Calculations on polar orthorhombic (space group No. 29) HfO₂ co-substituted with Al (3.12% of cation sites) and Gd (3.12% of cation sites) plus compensating O-site vacancies (1.56% of O sites) (mechanically free, single SQS configuration Hf₃₀AlGdO₆₃, uniform polarization flip, spacer layers turn polar and polar layers turn into spacers) with r2SCAN+rVV10 (remark: not checked against measurements; another path to the same state is lower) yield a switching barrier Eb of 82.5 meV per formula unit. Calculations on polar orthorhombic (Pca21) Hf0.5Zr0.5O2 with In on 12.5% of the cation sites and Ta on 12.5% of the cation sites (stress-free, one quasi-random Hf12Zr12In4Ta4O64 cell, uniform polarization reversal with oxygen crossing the cation planes, through Pbcm) with LDA (remark: not checked against measurements) yield a switching barrier Eb of 137.8 meV per formula unit, an energy offset of the reversed-polarization state from the starting state, without dopant migration of 1.2 meV per formula unit and a half of the polarisation reversal 2P_s along the c-axis of 67.5 μC cm⁻². With HSE06 on r2SCAN+rVV10 geometries, we obtain for La-doped polar orthorhombic Hf₀.₅Zr₀.₅O₂ (Pca2₁) with La on 6.25% of cation sites and charge-compensating vacancies on 1.56% of O sites ((001)-oriented film at +3% biaxial strain, single Hf₁₅Zr₁₅La₂O₆₃ special quasirandom structure, lowest unconstrained polarization-switching path found for 32 formula units) (remark: not checked against measurements) a switching barrier Eb of 47.1 meV per formula unit. With r2SCAN+rVV10, we obtain for polar orthorhombic (Pca21) HfO2 with Al on 3.12% of the cation sites and Nb on 3.12% of the cation sites (stress-free, one quasi-random Hf30AlNbO64 cell, uniform polarization reversal with the polar and spacer layers swapping roles) (remark: not checked against measurements) a switching barrier Eb of 66.5 meV per formula unit, an energy offset of the reversed-polarization state from the starting state, without dopant migration of -1.9 meV per formula unit and a half of the polarisation reversal 2P_s along the c-axis of 51.9 μC cm⁻².